crystal, symmetry, system, method, remark, result
(101)-oriented alpha-cristobalite SiO2 with 4.9 Q3 Si-OH surface sites per nm², -, "band of the O-H stretch of hydrogen-bonded OH bonded to Si (one mode per cell) at the reacting site after the step O-HfCl2(OH)* + H2O → O-HfCl(OH)2* + HCl (earlier: HfCl4 binds at O-H and loses Cl as HCl, then H2O replaces the grafted group's Cl with OH, releasing HCl), slab model with a cell area of 1.6 nm²", PBEsol, not checked against measurements; the product may have lower forms, IR band intensity per simulation cell (electric field along the surface normal) 340 km/mol
non-crystalline Ga-Zn oxide of metal composition Ga:Zn = 1:2, -, "Ga atom (with a share of the trapped electrons; neighbours O at 1.90, 1.93 and 1.98 Å; nearest metal Zn at 2.46 Å; 1.5 Å from the defect) at an O vacancy (charge 0; the missing O was bonded to 1 Ga and 2 Zn; nearest metals Ga at 1.5 Å, Zn at 1.5 Å, Zn at 1.9 Å, Ga at 3.0 Å and Zn at 3.3 Å)", LAK ΔSCF on r²SCAN geometries, not checked against measurements; a learned potential made the glass, Ga 2p core-level shift (CLS) from the mean Ga binding energy in the pristine film -0.44 eV
clean m-HfO2(-111), -, "surface Hf atom (bonded to 6 O, and to N of the adsorbate; 1.0 Å below the adsorbate-free surface's top heavy atom; one of 2 alike) beside intact adsorbed SiH(NMe2)3, adsorption density 0.76 nm⁻²", PBEsol ΔSCF on r²SCAN+rVV10 geometries, "its lab check passed, but had no case like this; less sure for a transition metal in a compound", Hf 4f7/2 BE shift from the substrate signal 0.02 eV
diamond cubic elemental silicon, "Fd-3m, no. 227", "complex formed by a substitutional Zn dopant and an interstitial Co atom (Zn_Si–Co_i), charge -1, spin 1, about C3v symmetry, nucleus: Si with 4 Si at 2.35 to 2.36 Å, 4.53 Å from the atom with the most spin, mean of 3 alike", HSE06, the isotropic part lacks core polarization, Si-29 contact hyperfine constant -4.10 MHz; axial component b of the ²⁹Si hyperfine tensor (A∥ = a + 2b) -0.41 MHz
fourth intermediate in the aqueous cleavage of the Si-N bond of SiF3-NHSiH3 (a cluster model of silicon nitride) by acid hydrolysis with H3O⁺, -, "2 further explicit waters, etchant at 1 mol/L, associative path; at this point: adduct", ωB97M-V/SMD//B3LYP-D4, -, bond order (Wiberg) of the Si–N linkage to the departing fragment 0.46; IAO partial charge of the central Si 2.02 e; IAO charge q(N) of the leaving atom -0.95 e; Si-O WBO (newly formed bond) 0.68
aqueous-phase [Bi(C6H5O2)(H2O)6]2+, -, "distorted pentagonal bipyramidal, singlet, ligand bound by 1 phenolic O, protonated at phenolic O; ligand, in any protonation state: catecholate", ωB97M-V/SMD//B3LYP-D4 with no outer waters, -, HOMO energy level (E_HOMO) -8.356 eV; LUMO energy (may be a diffuse state) 0.468 eV; solvation energy from a continuum solvent model -878.5 kJ/mol; molecular dipole moment referenced to the center of mass 5.55 D
wurtzite beryllia, -, "Bi dopant on a Be site (BiBe), dopant-favourable growth limit, (Δμ_Bi, Δμ_Be) = (0, -3.81) eV with respect to the elements", r²SCAN with HSE06 band edges, not converged with the cell's size; not checked against measurements, formation energy E_f of the defect with charge +1 for a Fermi level at the top of the valence band 2.79 eV; formation energy E_f of the defect with charge 0 for a Fermi level at the top of the valence band 9.19 eV; formation energy E_f of the defect with charge -1 for a Fermi level at the top of the valence band 16.20 eV; formation energy E_f of the defect with charge -2 for a Fermi level at the top of the valence band 23.96 eV; formation energy with the Fermi level at midgap 7.58 eV
amorphous In-Ga-Zn-O (In:Ga:Zn = 5:1:6), -, "O atom (of a hydroxyl; neighbours In at 2.19 Å (which has 5 O), In at 2.19 Å (6 O), In at 2.25 Å (5 O); H at 0.969 Å; 0.97 Å from the defect) at interstitial H (charge +1; as a hydroxyl; nearest metals In at 2.5 Å, In at 2.6 Å, In at 2.7 Å, Ga at 2.7 Å and Zn at 3.0 Å), 1 eV broadening applied, energy calibrant: measured ZnO peak", LAK with a full core hole on r²SCAN geometries, not checked against measurements; a learned potential made the glass, "oxygen K-edge photoabsorption cross section at peak 1 of 3 1.75 Mb; σ_peak (O K-edge, 2nd of 3 peaks) 0.87 Mb; O K-edge XANES intensity at the top of peak 3 of 3 (as a cross section) 0.72 Mb"
scandium trialuminide, "Pm-3m, no. 221", "random substitution of scandium by tantalum, 5.8 defects per 100 lattice sites, i.e. 23% of the Sc sublattice", LDA on PBEsol geometries, -, DOS at E_F 0.35 states/(eV atom)
reaction of SiH2I2 with H2O2 to form SiHI2OOH and H2 in the gas phase, -, -, CCSD(T)//ωB97X-D3(BJ), "the same calculation in ωB97M-V missed its lab check on activation energies; its basis overbinds saddles with such heavy atoms, so the barrier is probably too low", activation enthalpy at 298 K relative to the separated reactants on the singlet surface 138.9 kJ/mol
monoclinic ZrO2, P21/c, "Cr on Zr's site, charge +1, spin 1/2, about C1 symmetry", HSE06, -, integrated spin density summed over all Cr sites 1.19 electrons; integrated spin density summed over all O sites -0.20 electrons; integrated spin density summed over all Zr sites 0.02 electrons
single interstitial Ca atom in a-ZrO2, -, "q = +2, mean over supercells", DD-PBE0 on r²SCAN geometries, not checked against measurements; a learned potential made the glass; a lower path may be missing, energy barrier to migrate 10 Å from the most stable site 4.05 eV
gas-phase oxidative addition of Cl2 to Pt(CH3)2(CO)2 to form Pt(CH3)2Cl2(CO)2, -, -, ωB97M-V//ωB97X-D3(BJ), this method missed its lab check on transition metals' reaction enthalpies, molar reaction enthalpy Δ_rH at T = 298 K -152.7 kJ/mol; reaction free energy ΔG at 100 °C and 1 bar -93.3 kJ/mol; reaction free energy ΔG at 200 °C and 1 bar -77.0 kJ/mol; reaction free energy ΔG at 300 °C and 1 bar -60.9 kJ/mol; reaction free energy ΔG at 400 °C and 1 bar -44.9 kJ/mol
"oxygen interstitial defect in a-In-Ga-O, In/Ga = 1/2", -, -, HISS, a learned potential made the glass; not checked against measurements; it may sooner change its charge at most sites; a lower hop is often missed, "standard deviation over sites of the lowest single-hop barrier (charge 0, the O-O bond passes to another pair of O) 0.20 eV"
non-crystalline Ga-Zn oxide of metal composition Ga:Zn = 2:1, -, "Ga atom (bonded to 4 O; to 5 O without the defect; 2.37 Å from the defect) at an O vacancy (charge +2; the missing O was bonded to 3 Ga; nearest metals Ga at 2.3 Å, Ga at 2.4 Å, Ga at 2.7 Å, Zn at 2.9 Å and Ga at 3.1 Å)", HSE06 on r²SCAN geometries, such values missed their lab check; a learned potential made the glass; includes a lasting rearrangement of the glass, ⁷¹Ga quadrupole coupling C_Q (eQV_zz/h) 13.9 MHz
breakdown of Ir(CH2CHCH2)3* into Ir(CH2CHCH2)2* and CH2CHCH2* on an Ir(111) surface carrying a preadsorbed O layer of 7.4 atoms per nm², -, periodic surface cell of 1.61 square nanometres, rev-vdW-DF2, this method missed its lab check on clean surfaces' barriers; any barrier to entering the layer is left out, E_TS relative to the gas-phase reactant -0.99 eV